Calculated properties

* hexagonal In5C3N (P63mc, No. 186): SOGGA11 enthalpy of formation 0.73 eV per atom